Computed values

| formula | space group | case | theory | calculated largest energy gap near the Fermi level [eV] | calculated E_LUMO − E_HOMO [eV] |
|---|---|---|---|---|---|
| ZnSc2O4 | R3m | neutral zinc antisite on the scandium site (4-fold site), 28-atom cell | DFT (LDA) | 3.202 | 0.000 |